AM05 predicts that V2Cr2C3 (space group C2/m) (remark: doubtful: it includes the strain energy of another functional's geometry) has a formation energy per atom of -0.37 eV per atom.
DFT (LDA) predicts that Mg2Pb5S5Se2 (space group Cm) has a formation energy per atom of -0.93 eV per atom.
DFT-r2SCAN gives BaCu2Ga2 (space group #129) a formation energy per atom of -0.25 eV per atom.
rVV10 gives Zr4AuIn3 (space group #123) (remark: doubtful: it includes the strain energy of another functional's geometry) a formation energy per atom of -0.33 eV per atom.
DFT-HSE06 predicts that Sc2Pt2Ge3 (space group #63) (remark: doubtful: it includes the strain energy of another functional's geometry) has a formation energy per atom of -0.90 eV per atom.
DFT-HSE06 predicts that Ti4Co3IrP4 (space group #215) has a formation energy per atom of -1.01 eV per atom.
DFT-HSE06 predicts that NbMoTe4 (space group #38) (remark: doubtful: it includes the strain energy of another functional's geometry) has a formation energy per atom of -0.43 eV per atom.
PET-OMAD-S (machine-learned potential) gives In4GaScSb6 (space group #25) a formation energy per atom of -0.12 eV per atom.
DFT-PBEsol gives ScWFe (space group #74) a formation energy per atom of -0.09 eV per atom.
SevenNet-0 (machine-learned potential) gives Nb2FeCoNi2GaAl (space group #25) a formation energy per atom of -0.39 eV per atom.
DFT-PBEsol predicts that PbCrF6 (space group #148) has a formation energy per atom of -2.50 eV per atom.
rev-vdW-DF2 gives Hg3S2Se (space group #160) (remark: doubtful: it includes the strain energy of another functional's geometry) a formation energy per atom of -0.18 eV per atom.
OFR2 gives Y6Al2CN (space group P4/mmm) a formation energy per atom of -0.81 eV per atom.
DFT-r2SCAN gives Mn5Co6Cd (space group Cmmm) (remark: doubtful: it includes the strain energy of another functional's geometry) a formation energy per atom of 0.03 eV per atom.
DFT-PBEsol gives Ta2Co3Al (space group #65) a formation energy per atom of -0.29 eV per atom.
DFT-PBEsol predicts that Au2In2Sb (space group #156) has a formation energy per atom of -0.03 eV per atom.